One impact of a neutral 25 eV Ar atom on hydroxylated monoclinic HfO2(001), with 7.6 bridging OH per nm², after adding 7.6 HF per nm² (incidence ⊥ surface, H 1.80 Å off the incident axis at height 0.1 Å, F 0.96 Å off it at depth 0.9 Å, slab T = 0 K, depth from the top host atom (+ below, − above)) was studied in r2SCAN molecular dynamics (remark: the total energy wasn't well conserved; one trajectory, not a mean), where its gain in potential energy (at 1.2 fs) equals -0.05 eV, its gain in potential energy (at 7.1 fs) equals 0.06 eV, its gain in potential energy (at 13 fs) equals 0.99 eV, its gain in potential energy (at 19 fs) equals 5.28 eV, its gain in potential energy (at 22.8 fs) equals 9.13 eV and its gain in potential energy (at 27.1 fs) equals 9.36 eV. Within r2SCAN molecular dynamics, one impact of a neutral 50 eV Ar atom on β-Si$_3$N$_4$(0001) with surface densities of 6.0 nm⁻² for OH and 6.0 nm⁻² for NH (θ = 0°, aim point 0.1 Å from the topmost Si atom, impact parameters 0.96 Å to O at 1.2 Å above the top and 1.84 Å to H at 1.1 Å above the top, T = 0 K, depth positive below the host's topmost atom and negative above) (remark: one trajectory, not a mean) is found to have a gain in potential energy (at 215.9 fs) of 15.93 eV. One impact of a neutral 25 eV Ar atom on clean Si(100)-p(2×2) with buckled dimers (tilted 75° from normal incidence, impact parameter 0.90 Å relative to the outermost Si and 1.96 Å relative to Si 0.7 Å under the top, 0 K, depth referenced to the highest host atom (negative above)) was studied in r2SCAN molecular dynamics (remark: one trajectory, not a mean), where its gain in potential energy (at 152.1 fs) equals 3.29 eV and its gain in potential energy (at 194.3 fs) equals 2.46 eV. Within r2SCAN molecular dynamics, the recoil ejection of AlF from the surface of fluorinated α-Al2O3(0001), with 15.3 bridging F per nm², then modified (O replaced by 2 F: 4.4 per nm²) (recoil of 10.09 eV along the outward normal given to the entire AlF group with the ligands it shares with neighbours, 5 Al–F and 1 F–Al surface bonds, Al 1.17 Å beneath the top atom, cell area 1.37 nm², 0 K, one trajectory) is found to have a gain in potential energy (at 8.42 fs) of 1.90 eV, a gain in potential energy (at 18.11 fs) of 3.15 eV, a gain in potential energy (at 28.96 fs) of 3.91 eV, a gain in potential energy (at 44.21 fs) of 3.79 eV, a gain in potential energy (at 62.19 fs) of 4.72 eV and a gain in potential energy (at 80.76 fs) of 5.51 eV.